Task: estimate the HSEsol result for Tl<sub>2</sub>CsCl<sub>6</sub> (Fd-3m).
Answer: theoretical density 3.78 g/cm³ and E<sub>hull</sub> (compound itself excluded from the hull) 117 meV per atom

Task: estimate the r2SCAN+U result for Pt<sub>3</sub>NiO<sub>6</sub> (Cmmm).
Answer: theoretical density 11.01 g/cm³ and E<sub>hull</sub> (compound itself excluded from the hull) -21 meV per atom

Task: estimate the GGA-PBE result for NaCs<sub>3</sub>Te (Pnma).
Answer: theoretical density 2.55 g/cm³, E<sub>hull</sub> (compound itself excluded from the hull) 62 meV per atom and crystal binding energy relative to isolated atoms 1.69 eV per atom

Task: estimate the GGA-PBE result for NbHfYO<sub>6</sub> (Pc).
Answer: theoretical density 6.87 g/cm³ and crystal binding energy relative to isolated atoms 7.26 eV per atom

Q: What does GGA-PBE give for OsLa<sub>2</sub>O<sub>5</sub> (I4/m)?
A: The theoretical density is 7.43 g/cm³, the E<sub>hull</sub> (compound itself excluded from the hull) is -30 meV per atom and the crystal binding energy relative to isolated atoms is 6.66 eV per atom.

Q: What does r2SCAN+rVV10 give for antimony telluroiodide (SbTeI) (C2/m)?
A: The theoretical density is 5.84 g/cm³, the E<sub>hull</sub> (compound itself excluded from the hull) is -28 meV per atom and the crystal binding energy relative to isolated atoms is 2.51 eV per atom.
As measured, SbTeI (orthorhombic) has a density of 5.96 g/cm³ (X-ray density).

Q: What does GGA-PBE give for Mn<sub>2</sub>Ba<sub>3</sub>Sb<sub>2</sub>F<sub>4</sub> (I4/mmm)?
A: The theoretical density is 5.44 g/cm³ and the crystal binding energy relative to isolated atoms is 4.46 eV per atom.

Task: estimate the r2SCAN+rVV10 result for CrK<sub>2</sub>S<sub>2</sub>F<sub>4</sub> (C2/m).
Answer: theoretical density 2.80 g/cm³, E<sub>hull</sub> (compound itself excluded from the hull) 105 meV per atom and crystal binding energy relative to isolated atoms 4.04 eV per atom